Computed values

* Ba2MgAl3Ge4 in P-4m2, neutral Ge vacancy (site 3 of 3), 30-atom cell, from the pure elements: MS-PBEl (remark: doubtful: it includes the strain energy of another functional's geometry) defect formation enthalpy ΔHf 2.01 eV
* CuHgInTe3 in Cm, neutral Cu interstitial, 36-atom cell, from the pure elements: HSE06 (remark: doubtful: it includes the strain energy of another functional's geometry) defect formation enthalpy ΔHf 1.42 eV
* Sn₂Si₅ in C2/m, neutral V_Si (site 2 of 5), 42-atom cell, Sn-rich: PBEsol (remark: doubtful) defect formation enthalpy ΔHf 1.38 eV
* InGa3P2As2 in P-4m2, neutral Ga-on-In antisite, 32-atom cell, from the pure elements: LDA (remark: doubtful: it includes the strain energy of another functional's geometry) defect formation enthalpy ΔHf -0.25 eV
* K3InCl6 in R-3, neutral Cl vacancy, 30-atom cell, from the pure elements: PBEsol defect formation enthalpy ΔHf 2.88 eV
* La2Cl5At in Pm, neutral Cl-on-At antisite, 32-atom cell, from the pure elements: PET-MAD-S 1.6 (machine-learned potential) defect formation enthalpy ΔHf -1.65 eV
* In6Ga2As7Sb in Cm, neutral Sb-on-In antisite (site 3 of 6), 48-atom cell, from the pure elements: r2SCAN+D3(BJ) (remark: doubtful: it includes the strain energy of another functional's geometry) defect formation enthalpy ΔHf 2.16 eV
* VTi₇C₂N₆ in P1, neutral Vac_Ti (site 6 of 7), 32-atom cell, from the pure elements: LDA (remark: doubtful: it includes the strain energy of another functional's geometry) defect formation enthalpy ΔHf 6.09 eV